- Ga6PAs5 in P31m, S substituting for As (site 2 of 2), 1 in 15: DFT (r2SCAN) a 6.908 Å, c-axis lattice parameter 6.502 Å, doped-site bond distance d_avg, averaged over the 4 nearest neighbours 2.483 Å, atomic volume change ΔΩ/Ω0 0.424 %